DFT results

formula & space group & system & functional & heat of solution of Ga on Ta's site [eV] & heat of solution of Ga on Ta's site at saturation [eV] & change of volume by one atom of Ga on Ta's site [Å³] \\
\hline
ZrTa2N & P4/nmm & dilute Ga solute & DFT-r2SCAN & -0.07 & 0.85 & -3.0 \\